Simulation summary

Calculations on the reaction Ru(EtCp)(dmpd) → Ru(EtCp)* + dmpd* (Ru(EtCp)(dmpd) = (2,4-dimethylpentadienyl)(ethylcyclopentadienyl)ruthenium) on pristine Cu(111) (at a gas pressure of 10 Pa, in a 0.88 nm² simulation cell) with transition-state theory on r2SCAN+rVV10 (remark: this method missed its lab check on sticking probabilities; a higher saddle may lie on the way; a structure isn't fully relaxed; crowded by its periodic images; the saddle covers only part of the step; with estimated vibrations) yield a log10(ν / s⁻¹) of the reaction out of the adsorbed state at 250 °C of 12.9 and a log10 k_fwd (k_fwd in s⁻¹, adsorbed reactant) at 250 °C of 0.2.
Calculations on the reaction aniline → C6H6N* + H* (by C-H scission) on bare Co(0001) (0.84 nm² cell, gas at 10 Pa) with transition-state theory on r2SCAN+rVV10 (remark: this method missed its lab check on sticking probabilities; with estimated vibrations) yield a log10(ν / s⁻¹) of the reaction out of the adsorbed state at 250 °C of 13.5 and a log10 k_fwd (k_fwd in s⁻¹, adsorbed reactant) at 250 °C of 3.6.
Calculations on the reaction NiCp2 → Ni(C5H5)* + C5H5* (NiCp2 = bis(cyclopentadienyl)nickel) on pristine Ru(0001) (at a gas pressure of 10 Pa, in a 1.01 nm² simulation cell) with transition-state theory on r2SCAN+rVV10 (remark: this method missed its lab check on sticking probabilities; a higher saddle may lie on the way; crowded by its periodic images; the adsorbed molecule has a nearly broken bond; with estimated vibrations) yield a log10(ν / s⁻¹) of the reaction out of the adsorbed state at 250 °C of 12.8 and a log10 k_fwd (k_fwd in s⁻¹, adsorbed reactant) at 250 °C of 8.5.
Calculations on the reaction O-H* + Hf(NMe2)4 → O-Hf(NMe2)3* + HNMe2 (Hf(NMe2)4 = tetrakis(dimethylamido)hafnium) at a full inhibitor layer of butylphosphonic acid (bound by BuPO3H2 + OH* → PC4H10O3* + H2O; 5.6 per nm²), less one molecule per cell, on Cu2O(100) with 5.6×10¹⁴ cm⁻² bridging OH (copper native oxide model) (at a gas pressure of 10 Pa, in a 1.43 nm² simulation cell) with transition-state theory on r2SCAN+rVV10 (remark: not checked against measurements; a surface atom is drawn up, over an unknown barrier; from a constrained structure, not a true saddle; the reference layer relaxed to a lower form; with estimated vibrations) yield a log10(ν / s⁻¹) of the reaction out of the adsorbed state at 250 °C of 9.9 and a log10 k_fwd (k_fwd in s⁻¹, adsorbed reactant) at 250 °C of -52.6.
With transition-state theory on r2SCAN+rVV10, we obtain for the reaction HfCp2Cl2 → Hf(C5H5)2Cl* + Cl* (HfCp2Cl2 = dichlorobis(cyclopentadienyl)hafnium) on pristine Pt(111) (at a gas pressure of 10 Pa, in a 1.07 nm² simulation cell) (remark: this method missed its lab check on sticking probabilities; a lower, reacted state exists; its electronic state is in doubt; the saddle covers only part of the step; the saddle may be that of another motion) a log10(ν / s⁻¹) of the reaction out of the adsorbed state at 250 °C of 12.9 and a log10 k_fwd (k_fwd in s⁻¹, adsorbed reactant) at 250 °C of 10.6.
Calculations on the reaction [C2H6N]* + MoCp2H2 → H* + [C2H6N]MoH(C5H5)2 (MoCp2H2 = bis(cyclopentadienyl)dihydridomolybdenum) at a full inhibitor layer of bis(dimethylamino)dimethylsilane (bound by SiMe2(NMe2)2 → SiC4H12N* + C2H6N*; 1.1 per nm²) on bare TiN(100) (1.78 nm² cell, gas at 10 Pa) with transition-state theory on r2SCAN+rVV10 (remark: not checked against measurements; from a constrained structure, not a true saddle; its electronic state is in doubt; the true top may be higher; with estimated vibrations) yield a log10(ν / s⁻¹) of the reaction out of the adsorbed state at 250 °C of 12.3 and a log10 k_fwd (k_fwd in s⁻¹, adsorbed reactant) at 250 °C of -14.2.
Calculations on the reaction GaCl3 → GaCl2* + Cl* on a-Al2O3 with a surface OH coverage of 7.2 per nm² (at a gas pressure of 10 Pa, in a 1.11 nm² simulation cell) with transition-state theory on r2SCAN+rVV10 (remark: this method missed its lab check on sticking probabilities; a higher saddle may lie on the way; includes a surface proton's move; one patch of a glass that a learned potential made; other bonds change too; the slab has a lower form) yield a log10(ν / s⁻¹) of the reaction out of the adsorbed state at 250 °C of 11.8 and a log10 k_fwd (k_fwd in s⁻¹, adsorbed reactant) at 250 °C of 7.6.
Calculations on the reaction Ru(tmm)(CO)3 → Ru(tmm)(CO)2* + CO (Ru(tmm)(CO)3 = tricarbonyl(trimethylenemethane)ruthenium) at a full inhibitor layer of bis(dimethylamino)dimethylsilane (bound by SiMe2(NMe2)2 + H* → SiC4H12N* + C2H7N; 0.7 per nm²) on methylated a-SiO2 (SiOCH model) with 2.8 Si-CH3 and 1.4 OH per nm² (at a gas pressure of 10 Pa, in a 1.45 nm² simulation cell) with transition-state theory on r2SCAN+rVV10 (remark: not checked against measurements; from a constrained structure, not a true saddle; one patch of a glass that a learned potential made; the constraint may raise the top; the slab may have a lower form; with estimated vibrations) yield a log10(ν / s⁻¹) of the reaction out of the adsorbed state at 250 °C of 13.1 and a log10 k_fwd (k_fwd in s⁻¹, adsorbed reactant) at 250 °C of -12.9.
Calculations on the reaction O-[C3H9Si]* + MoCl5 → O-MoCl4* + [C3H9Si]Cl at a full inhibitor layer of (dimethylamino)trimethylsilane (bound by SiMe3(NMe2) + H* → SiC3H9* + C2H7N; 2.5 per nm²), less one molecule per cell, on amorphous Si2N2O with surface coverages of 1.7 nm⁻² for NH2, 3.4 nm⁻² for OH and 3.4 nm⁻² for NH (at a gas pressure of 10 Pa, in a 1.18 nm² simulation cell) with transition-state theory on r2SCAN+rVV10 (remark: not checked against measurements; its edge-sharing tetrahedra may be unusually reactive; one patch of a glass that a learned potential made; the slab has a lower form; with estimated vibrations) yield a log10(ν / s⁻¹) of the reaction out of the adsorbed state at 400 °C of 9.3 and a log10 k_fwd (k_fwd in s⁻¹, adsorbed reactant) at 400 °C of -6.9.
Calculations on the reaction BuSH → SBu* + H* (by S-H scission; BuSH = butanethiol) on amorphous MoO3 with 4.1 OH per nm² (a model of molybdenum's native oxide) (1.46 nm² cell, gas at 10 Pa) with transition-state theory on r2SCAN+rVV10 (remark: this method missed its lab check on sticking probabilities; an upper limit; from a constrained structure, not a true saddle; one patch of a glass that a learned potential made; with estimated vibrations) yield a log10(ν / s⁻¹) of the reaction out of the adsorbed state at 250 °C of 12.4 and a log10 k_fwd (k_fwd in s⁻¹, adsorbed reactant) at 250 °C of 0.7.
Calculations on the reaction Ru(tmm)(CO)3 → Ru(CO)3* + tmm* (Ru(tmm)(CO)3 = tricarbonyl(trimethylenemethane)ruthenium) on non-crystalline RuO2 skin on Ru(0001) carrying 3.8 OH groups per nm² (native oxide of ruthenium, modelled) (at a gas pressure of 10 Pa, in a 1.57 nm² simulation cell) with transition-state theory on r2SCAN+rVV10 (remark: this method missed its lab check on sticking probabilities; includes a change of the surface's moments; one patch of a glass that a learned potential made; the adsorbed molecule has a nearly broken bond; with estimated vibrations) yield a log10(ν / s⁻¹) of the reaction out of the adsorbed state at 250 °C of 14.5 and a log10 k_fwd (k_fwd in s⁻¹, adsorbed reactant) at 250 °C of -4.3.
Calculations on the reaction [C6H5S]* + HfCp(NMe2)3 → NMe2* + [C6H5S]Hf(C5H5)(NMe2)2 (HfCp(NMe2)3 = (cyclopentadienyl)tris(dimethylamido)hafnium) at a full inhibitor layer of benzenethiol (bound by PhSH + OH* → C6H5S* + H2O; 4.2 per nm²), less one molecule per cell, on a-HfO2 with a surface OH coverage of 6.7 per nm² (at a gas pressure of 10 Pa, in a 1.19 nm² simulation cell) with transition-state theory on r2SCAN+rVV10 (remark: not checked against measurements; from a constrained structure, not a true saddle; one patch of a glass that a learned potential made; with estimated vibrations) yield a log10(ν / s⁻¹) of the reaction out of the adsorbed state at 250 °C of 8.1 and a log10 k_fwd (k_fwd in s⁻¹, adsorbed reactant) at 250 °C of -7.5.
With transition-state theory on r2SCAN+rVV10, we obtain for the reaction O-H* + HfCl4 → O-HfCl3* + HCl at a full inhibitor layer of (dimethylamino)trimethylsilane (bound by SiMe3(NMe2) + H* → SiC3H9* + C2H7N; 3.0 per nm²) on hydroxylated monoclinic ZrO2(-111) with 4.5 bridging OH nm⁻² (at a gas pressure of 10 Pa, in a 1.33 nm² simulation cell) (remark: not checked against measurements; a higher saddle may lie on the way; from a constrained structure, not a true saddle; the true top may be higher; with estimated vibrations) a log10(ν / s⁻¹) of the reaction out of the adsorbed state at 250 °C of 12.3 and a log10 k_fwd (k_fwd in s⁻¹, adsorbed reactant) at 250 °C of 1.9.
With transition-state theory on r2SCAN+rVV10, we obtain for the reaction Ru(EtCp)2 → Ru(EtCp)* + EtCp* (Ru(EtCp)2 = bis(ethylcyclopentadienyl)ruthenium) at a full inhibitor layer of acetic acid (bound by AcOH → C2H3O2* + ½ H2; 7.4 per nm²), less one molecule per cell, on pristine W(110) (at a gas pressure of 10 Pa, in a 1.48 nm² simulation cell) (remark: not checked against measurements; from a constrained structure, not a true saddle; the inhibitors move aside, over an unknown barrier; with estimated vibrations) a log10(ν / s⁻¹) of the reaction out of the adsorbed state at 250 °C of 12.6 and a log10 k_fwd (k_fwd in s⁻¹, adsorbed reactant) at 250 °C of -77.2.
With transition-state theory on r2SCAN+rVV10, we obtain for the reaction MoO2Cl2 → MoO2Cl2* (between the inhibitors) at a full inhibitor layer of butylamine (bound by BuNH2 → C4H10N* + ½ H2; 5.9 per nm²), less one molecule per cell, on pristine Mo(110) (at a gas pressure of 10 Pa, in a 1.54 nm² simulation cell) (remark: not checked against measurements; from a constrained structure, not a true saddle; the adsorbed precursor is ionized, so this holds only at about one per cell; the inhibitors move aside, over an unknown barrier; the top may be a constrained point on the way into the layer; with estimated vibrations) a log10(ν / s⁻¹) of the reaction out of the adsorbed state at 400 °C of 12.2 and a log10 k_fwd (k_fwd in s⁻¹, adsorbed reactant) at 400 °C of 3.4.
Calculations on the reaction N-H* + Hf(NMe2)4 → N-Hf(NMe2)3* + HNMe2 (Hf(NMe2)4 = tetrakis(dimethylamido)hafnium) at a full inhibitor layer of (dimethylamino)trimethylsilane (bound by SiMe3(NMe2) + H* → SiC3H9* + C2H7N; 2.0 per nm²), less one molecule per cell, on OH/NH-covered β-Si3N4(0001), with 6.0 OH nm⁻² and 6.0 NH nm⁻² (at a gas pressure of 10 Pa, in a 1.50 nm² simulation cell) with transition-state theory on r2SCAN+rVV10 (remark: not checked against measurements; an unconfirmed saddle; other bonds change too; the slab has a lower form; with estimated vibrations) yield a log10(ν / s⁻¹) of the reaction out of the adsorbed state at 250 °C of 13.1 and a log10 k_fwd (k_fwd in s⁻¹, adsorbed reactant) at 250 °C of -0.2.
With transition-state theory on r2SCAN+rVV10, we obtain for the reaction Ge2H6 → GeH2(GeH3)* + H* on dimerized (100) face of Si0.5Ge0.5 (2×1 reconstruction, every dimer atom singly Cl-terminated) (at a gas pressure of 10 Pa, in a 1.22 nm² simulation cell) (remark: this method missed its lab check on sticking probabilities; a lower, reacted state exists; one random arrangement of the alloy; with estimated vibrations) a log10(ν / s⁻¹) of the reaction out of the adsorbed state at 250 °C of 11.6 and a log10 k_fwd (k_fwd in s⁻¹, adsorbed reactant) at 250 °C of -4.2.